Simulation summary

With r²SCAN+rVV10, we obtain for Cs6Ag3MnTa2Te12 (Fddd, #70) a theoretical density of 5.38 g/cm³, an energy above the lowest-energy combination of other phases of 59 meV per atom and a crystal binding energy relative to isolated atoms of 3.42 eV per atom.
With DFT-r2SCAN, we obtain for YB2C2 (Pbam, #55) a theoretical density of 4.25 g/cm³, an energy above the lowest-energy combination of other phases of 33 meV per atom, a crystal binding energy relative to isolated atoms of 6.85 eV per atom and an electronic DOS g(E_F) of 0.19 per eV per atom.
With DFT-r2SCAN, we obtain for Al2Mo3O12 (R-3c, #167) a theoretical density of 3.25 g/cm³, an energy above the lowest-energy combination of other phases of -26 meV per atom and a crystal binding energy relative to isolated atoms of 5.88 eV per atom.
Calculations on Ca7LaW7SbO32 (P-4, #81) with DFT-r2SCAN yield a theoretical density of 6.17 g/cm³, an energy above the lowest-energy combination of other phases of 17 meV per atom and a crystal binding energy relative to isolated atoms of 6.32 eV per atom.
Calculations on Sr2PdSe (I4_1/amd, #141) with DFT-r2SCAN yield a theoretical density of 4.92 g/cm³, an energy above the lowest-energy combination of other phases of 137 meV per atom and a crystal binding energy relative to isolated atoms of 3.91 eV per atom.
With DFT-r2SCAN, we obtain for Sr3Cu3Mn2O4S3 (P2, #3) a theoretical density of 5.13 g/cm³, an energy above the lowest-energy combination of other phases of 71 meV per atom, a crystal binding energy relative to isolated atoms of 4.68 eV per atom and an electronic DOS g(E_F) of 0.12 per eV per atom.
With DFT-r2SCAN, we obtain for Sr2Nd2O5 (R-3m) a theoretical density of 6.11 g/cm³ and an energy above the lowest-energy combination of other phases of 17 meV per atom.
With DFT-r2SCAN, we obtain for ThMg35B72 (Cm, #8) a theoretical density of 2.92 g/cm³, an energy above the lowest-energy combination of other phases of 60 meV per atom, a crystal binding energy relative to isolated atoms of 4.88 eV per atom and an electronic DOS g(E_F) of 0.21 per eV per atom.
With DFT-r2SCAN, we obtain for CsSc3Ru2Sn (P4/nmm, #129) a theoretical density of 5.57 g/cm³, an energy above the lowest-energy combination of other phases of 82 meV per atom, a crystal binding energy relative to isolated atoms of 4.57 eV per atom and an electronic DOS g(E_F) of 0.53 per eV per atom.
Calculations on Hf4Ti3In2PbB6N2 (P3m1, #156) with DFT-r2SCAN yield a theoretical density of 9.72 g/cm³, an energy above the lowest-energy combination of other phases of 55 meV per atom, a crystal binding energy relative to isolated atoms of 6.22 eV per atom and an electronic DOS g(E_F) of 0.23 per eV per atom.
With DFT-r2SCAN, we obtain for HfFe6Ga6 (Immm, #71) a theoretical density of 8.60 g/cm³, an energy above the lowest-energy combination of other phases of -34 meV per atom, a crystal binding energy relative to isolated atoms of 4.20 eV per atom and an electronic DOS g(E_F) of 0.37 per eV per atom.
With DFT-r2SCAN, we obtain for CsYSiS4 (P2_12_12_1, #19) a theoretical density of 3.29 g/cm³, an energy above the lowest-energy combination of other phases of -42 meV per atom and a crystal binding energy relative to isolated atoms of 4.72 eV per atom. As measured, CsYSiS4 (orthorhombic) has a density of 3.389 g/cm³ (calculated from X-ray cell).
Calculations on RbPb12MoS14 (R-3, #148) with r²SCAN+rVV10 yield a theoretical density of 7.07 g/cm³, an energy above the lowest-energy combination of other phases of 49 meV per atom and a crystal binding energy relative to isolated atoms of 3.78 eV per atom.
Calculations on BaIrZn2 (Cmcm) with DFT-r2SCAN yield a theoretical density of 8.30 g/cm³, an energy above the lowest-energy combination of other phases of 51 meV per atom, a crystal binding energy relative to isolated atoms of 3.36 eV per atom and an electronic DOS g(E_F) of 0.66 per eV per atom.
Calculations on HgZn2SiS5 (P1, #1) with r²SCAN+rVV10 yield a theoretical density of 4.57 g/cm³, an energy above the lowest-energy combination of other phases of 43 meV per atom and a crystal binding energy relative to isolated atoms of 3.38 eV per atom.
Calculations on NaLiBa2B12Se2 (C2/m, #12) with DFT-r2SCAN yield a theoretical density of 3.96 g/cm³, an energy above the lowest-energy combination of other phases of 34 meV per atom and a crystal binding energy relative to isolated atoms of 5.44 eV per atom.
With DFT-r2SCAN, we obtain for Y2Ir6Si (Fm-3m, #225) a theoretical density of 15.03 g/cm³, an energy above the lowest-energy combination of other phases of 136 meV per atom, a crystal binding energy relative to isolated atoms of 6.85 eV per atom and an electronic DOS g(E_F) of 0.48 per eV per atom.
With DFT-r2SCAN, we obtain for RbLa4As2Te3 (R3m, #160) a theoretical density of 5.60 g/cm³, an energy above the lowest-energy combination of other phases of 38 meV per atom, a crystal binding energy relative to isolated atoms of 4.71 eV per atom and an electronic DOS g(E_F) of 0.23 per eV per atom.
Calculations on AgAu3Sc2In2O8 (C2/m, #12) with DFT-r2SCAN yield a theoretical density of 8.33 g/cm³ and a crystal binding energy relative to isolated atoms of 4.86 eV per atom.
With DFT-r2SCAN, we obtain for tetragonal BaO2 (I4/mmm) a theoretical density of 5.65 g/cm³, an energy above the lowest-energy combination of other phases of -208 meV per atom and a crystal binding energy relative to isolated atoms of 4.66 eV per atom. As measured, it has a density of 5.43 g/cm³ (tetragonal).
With r²SCAN+U, we obtain for Ba8Cu4(NO4)(AsO4)7 (Pm) a theoretical density of 4.54 g/cm³ and an energy above the lowest-energy combination of other phases of 49 meV per atom.
Calculations on KTi2O3 (P-3m1, #164) with DFT-PBEsol yield a theoretical density of 4.51 g/cm³, an energy above the lowest-energy combination of other phases of 122 meV per atom and an electronic DOS g(E_F) of 0.40 per eV per atom.
With DFT-r2SCAN, we obtain for CsBa7Ir12O38 (R3) a theoretical density of 7.87 g/cm³, an energy above the lowest-energy combination of other phases of 13 meV per atom, a crystal binding energy relative to isolated atoms of 5.09 eV per atom and an electronic DOS g(E_F) of 0.21 per eV per atom.
Calculations on Hf3Ti3C4Bi2 (P3m1, #156) with DFT-r2SCAN yield a theoretical density of 10.51 g/cm³, a crystal binding energy relative to isolated atoms of 6.47 eV per atom and an electronic DOS g(E_F) of 0.40 per eV per atom.
With DFT-r2SCAN, we obtain for Pr3Ta3N8 (P21/c) a theoretical density of 9.19 g/cm³ and an energy above the lowest-energy combination of other phases of -38 meV per atom.
Calculations on Mn2Ni3Ga (Immm) with DFT-r2SCAN yield a theoretical density of 8.09 g/cm³, a crystal binding energy relative to isolated atoms of 4.21 eV per atom and an electronic DOS g(E_F) of 0.653 per eV per atom.
Calculations on NbVO5 (P4/n, #85) (no spin) with r²SCAN+rVV10 yield a theoretical density of 4.12 g/cm³ and a crystal binding energy relative to isolated atoms of 6.34 eV per atom.
With DFT-r2SCAN, we obtain for K2CaTaAs3 (Pnma) a theoretical density of 4.00 g/cm³, an energy above the lowest-energy combination of other phases of 95 meV per atom and a crystal binding energy relative to isolated atoms of 3.64 eV per atom.
Calculations on Mg5TeSe3S (P3m1) with DFT-r2SCAN yield a theoretical density of 4.10 g/cm³, an energy above the lowest-energy combination of other phases of 57 meV per atom and a crystal binding energy relative to isolated atoms of 3.51 eV per atom.
Calculations on CaThSi2 (C2/c, #15) with DFT-r2SCAN yield a theoretical density of 5.68 g/cm³, an energy above the lowest-energy combination of other phases of 58 meV per atom, a crystal binding energy relative to isolated atoms of 4.95 eV per atom and an electronic DOS g(E_F) of 0.48 per eV per atom.
Calculations on ScZrW2MoC5 (P6_3mc, #186) with DFT-r2SCAN yield a theoretical density of 9.89 g/cm³, an energy above the lowest-energy combination of other phases of 62 meV per atom, a crystal binding energy relative to isolated atoms of 7.33 eV per atom and an electronic DOS g(E_F) of 0.35 per eV per atom.
With DFT-r2SCAN, we obtain for CsThSnP3 (Cmcm, #63) (no spin) a theoretical density of 4.97 g/cm³, a crystal binding energy relative to isolated atoms of 3.81 eV per atom and an electronic DOS g(E_F) of 0.397 per eV per atom.